{"formula": "Ta₂Sr₃O₇", "sg": "I4/mmm, no. 139", "case": "Nb substituting for Ta (Nb_Ta), 1/4 substitution", "xc": "r2SCAN", "substitutional energy [eV]": 0.0}
{"formula": "Ga8Se5S3", "sg": "P3m1", "case": "Zn substituting for Ga (site 2 of 8), 1 in 24", "xc": "r2SCAN+rVV10", "remark": "doubtful", "net spin magnetization integrated over the cell [Bohr magnetons]": 0.125, "largest single-site spin moment (m_max) [Bohr magnetons]": 0.014}
{"formula": "Al2AsSb", "sg": "R-3m", "xc": "r2SCAN", "bulk elastic modulus [GPa]": 77}
{"formula": "Ta2Nb2CN", "sg": "P3m1", "case": "(11-20) surface, 9.3 Å film", "xc": "HISS", "calculated electronic band gap [eV]": 0.0}
{"formula": "TiNaCs₂Cl₆", "sg": "Fm3̄m, no. 225", "case": "(110) surface, 10.9-Å-thick slab", "xc": "r2SCAN", "EA [eV]": 4.2}
{"formula": "ZnIrBa₂N", "sg": "P4/mmm, no. 123", "case": "Cu substituting for Zn (Cu_Zn), 16.7% Cu-doped", "xc": "HSE06", "DOS within ~0.4 eV of E_F [states/eV per atom]": 0.408}
{"formula": "Pt₅Cr", "case": "thin (010)-oriented layer, thickness ≈ 12 Å, Ir substituted for the outermost Pt", "xc": "r2SCAN", "magnetic moment [Bohr magnetons per atom]": 0.3}
{"formula": "Sc2RuNi", "sg": "Fm-3m", "case": "(110) surface, 4.4 Å film", "xc": "HSE06", "remark": "doubtful", "DOS within ~0.2 eV of E_F [states/eV per atom]": 0.447}
{"formula": "CuAgSrSi₂", "sg": "I4̄m2, no. 119", "case": "Pt substituting for Ag (Pt_Ag), 1/5 substitution", "xc": "HSE06", "DOS within ~0.4 eV of E_F [states/eV per atom]": 0.287}
{"formula": "CuCa₂O₃", "sg": "Immm, no. 71", "case": "Bi substituting for Cu (Bi_Cu), 11.1% Bi-doped", "xc": "PBEsol", "DOS within ~0.4 eV of E_F [states/eV per atom]": 0.153}
{"formula": "PtS₂", "sg": "R3̄m, no. 166", "case": "free-standing 2D crystal, 1-layer-thick film", "xc": "LDA", "E_vac − E_VBM [eV]": 6.5}
{"formula": "ZrHfC", "sg": "P3m1, no. 156", "xc": "SevenNet-l3i5 (machine-learned potential)", "modulus of rigidity (Hill average) [GPa]": 52.37, "Hill Young's modulus E_H [GPa]": 136.8, "C11 [GPa]": 240.4, "C12 [GPa]": 87.75, "C13 [GPa]": 58.81, "C33 [GPa]": 184.8}